DFT results

| Compound | Space group | Functional | Volume [Å3/atom] |
|---|---|---|---|
| Ce3Ni2O6 | I4/mmm | DFT-PBEsol | 12.4 |
| Al₂MgSe₄ | R3̄m, No. 166 | PET-OMat-S+D3(BJ) (machine-learned potential) | 23.8 |